Computed values

(010) marcasite-type osmium ditelluride surface, film thickness 12.8 Å
functional: HSEsol
remark: doubtful: it includes the strain energy of another functional's geometry
E_surf: 1.4 J/m^2

Ba2Ag (space group Pnma), (010) surface, 9.5 Å film
functional: DFT (r2SCAN)
E_surf: 0.4 J/m^2